Simulation summary

| formula | symmetry | case | functional | remark | result |
|---|---|---|---|---|---|
| CrB-type SiY | - | - | r2SCAN+SOC | not checked against measurements | areal ballistic conductance for transport normal to the (001) plane 0.693 ×10¹⁵ S/m²; areal ballistic conductance for transport normal to the (100) plane 0.189 ×10¹⁵ S/m²; areal ballistic conductance for transport normal to the (010) plane 0.282 ×10¹⁵ S/m²; areal ballistic conductance for transport normal to the (110) plane 0.208 ×10¹⁵ S/m²; areal ballistic conductance for transport normal to the (101) plane 0.534 ×10¹⁵ S/m²; areal ballistic conductance for transport normal to the (011) plane 0.656 ×10¹⁵ S/m² |
| ZB AsIn | - | Ta(In), charge +2 | HSE06 | from a small supercell, whose images affect the defect strongly | Ta–As distance to the 4 nearest As neighbors 2.49 angstrom; force constant k of the Ta–As stretch (4 nearest As atoms) 8.7 eV/Å² |
| the reaction Ni(CH2CHCH2)(Cp)* → Ni(cyclo[CCHCHCHCH])(CH2CHCH2)* + H* on Al/Ni-terminated NiAl(110) precovered with 0.6 Ni(Cp) per nm² | - | 1.64 nm² cell | rev-vdW-DF2 | this method missed its lab check on clean surfaces' barriers; DFT didn't follow the whole path; the clean surface's cell may differ in width | ETS(covered) − ETS(clean), both relative to the gas phase -0.15 eV |
| non-crystalline In-Zn oxide of metal composition In:Zn = 1:2 | - | Zn atom (neighbours O at 1.95, 1.99 and 2.18 Å; H at 1.55 Å; nearest metal Zn at 2.73 Å; 1.55 Å from the defect) at interstitial H (charge -1; as H on metal; nearest metals Zn at 1.5 Å, In at 2.2 Å, Zn at 2.5 Å, In at 2.6 Å and Zn at 2.8 Å) | r²SCAN | not checked against measurements; a learned potential made the glass; usually not the lowest form at this charge; includes a lasting rearrangement of the glass; without the cell's charged background, about 0.2 eV higher per unit of positive charge; with the core hole its sign may differ | initial-state Zn 1s core-level binding energy shift relative to the Zn average in the defect-free film 0.69 eV; initial-state contribution to the Zn 1s binding energy shift, referenced to the same atom with no defect present 0.17 eV |
| the gas-phase dissociative electron attachment e⁻ + SiBr4 → SiBr3⁻ + Br | - | - | r2SCAN-D4//ωB97X-D3(BJ) | not checked against measurements | thermochemical threshold at 0 K 0.75 eV |
| hydroxylated wurtzite ZnO(0001), with 5.6 bridging OH per nm² | - | reaction O-ZnEt* + OH → O-Zn(OH)* + Et (ligand's substitution by a radical; following O-H* + ZnEt2 → O-ZnEt* + C2H6; the grafted Zn is bonded to one O and one OH of the surface), 1.08 nm² cell | RPBE//r2SCAN+rVV10 | not checked against measurements; the polar slab has an unscreened field | E_rxn (separated products vs. separated reactants) -1.56 eV |
| scission of the Si-N bond of Si(NH2)2F-NHSiH3 (a Si3N4 model cluster) by HF2⁻ in aqueous solution | - | 6 further explicit waters, etchant at 1 mol/L, associative path | r2SCAN-D4/SMD//B3LYP-D4 | this method missed its lab check; probably overstates the barrier, as another protonated group would leave first; ωB97M-V's Si-N barriers are far below those from measured etch rates | activation free energy at 25 °C (largest rise from the reactants or any earlier minimum) 47.9 kJ mol⁻¹; log10 of the Eyring rate constant per bond (s⁻¹) at 25 °C and 1 M etchant 4.4 |
| zinc-blende GaP | F-43m | Ru on Ga's site, net spin 2 μB at charge -1 and 3 μB at charge -2 | r²SCAN | the spin is unsure; this method missed its lab check | transition level ε(1-/2-) measured from the VBM 1.60 eV; transition level ε(1-/2-) measured down from the CBM 0.25 eV |
| gaseous InMe2(NMe2) | - | name: (dimethylamido)dimethylindium | binary-encounter-Bethe (BEB) theory on Hartree-Fock orbitals with an ωB97M-V threshold | not checked against measurements | total electron-impact ionization cross section Q_ion(8 eV) 0.121 Å²; total electron-impact ionization cross section Q_ion(10 eV) 0.588 Å²; total electron-impact ionization cross section Q_ion(12 eV) 1.38 Å²; total electron-impact ionization cross section Q_ion(15 eV) 2.89 Å²; total electron-impact ionization cross section Q_ion(20 eV) 6.85 Å²; total electron-impact ionization cross section Q_ion(30 eV) 12.4 Å² |
| diffusion of the As interstitial or interstitialcy along the Σ5 (210)[001] symmetric tilt grain boundary in diamond-cubic Si | - | charge 0 | DD-PBE0 | not checked against measurements; its electronic state is unsure | E_seg vs. the same defect in bulk Si (negative = bound) -1.64 eV |
| baddeleyite (O2Zr) | - | Ru(Zr), net spin 2 μB at charge 0 and 1 μB at charge -1 | DD-r2SCAN | - | offset ΔQ of the potential energy curve minima for charge states 0 and -1 1.41 amu^½ Å; largest shift in atomic position between the relaxed 0 and -1 charge states 0.13 angstrom |
| α-cristobalite SiO2(101) surface with 4.9 single silanol groups/nm² | - | reaction O-AlMe(OiPr)* + NH2 → O-Al(OiPr)(CH2)* + NH3 (hydrogen abstraction by a radical; following O-H* + AlMe2(OiPr) → O-AlMe(OiPr)* + CH4; the grafted Al is bonded to one O and one OH of the surface), 1.63 nm² cell | HSE06-D3(BJ)//r2SCAN+rVV10 | - | computed pre-reaction bandgap of the thin slab with surface states included 6.22 eV; vacuum-referenced highest occupied level of the unreacted slab -7.50 eV; pre-reaction slab LUMO (vs. vacuum) -1.28 eV; computed transition-state bandgap of the thin slab with surface states included 3.25 eV; computed thin-slab band gap with surface states for the product surface after any gaseous product has desorbed 3.87 eV; energy of the slab's highest occupied state with respect to vacuum after reaction and desorption of any gaseous byproduct -6.35 eV |
| a 3-atom Ir cluster on Ru(0001) | - | unreacted with the surface | PBEsol | the same calculation in r2SCAN+rVV10 missed its lab check | energy of the heaped or upright form less the flat-lying form 1.77 eV |
| CaPt2Ge2 | P4/nmm | r2SCAN structure | HSE06 + Boltzmann transport with a constant relaxation time | the same calculation in r2SCAN missed its lab check on Hall coefficients for a constant mean free path; the mean Hall coefficient's sign depends on the scattering that is assumed; so anisotropic that a polycrystal's value can lie far from the mean | normal Hall coefficient at 295 K (low field along a, negative for n-type conduction) 0.378 ×10⁻¹⁰ m³/C; ordinary Hall resistivity per unit field ρH/B at 295 K for weak B along c (negative for electron-like conduction) -0.294 ×10⁻¹⁰ m³/C; orientation-averaged normal Hall coefficient at 295 K (low field, negative for n-type conduction) 0.154 ×10⁻¹⁰ m³/C |
| solid Ni(C6H14PSe2)2 (C6H14PSe2 has SMILES CC(C)P(=[Se])([Se-])C(C)C) | - | molecular crystal, space group P21/c, 2 formula units per primitive cell | rev-vdW-DF2 | - | density 2.007 g/cm^3; lattice parameter along the unique axis 10.806 angstrom; lowest zone-center optical phonon frequency 27 cm-1 |
| Nb | Im-3m | Sc on Nb's site | RPBE + defect scattering theory | - | dρ_0/dc (c → 0) 2.52 μΩ cm per at.% |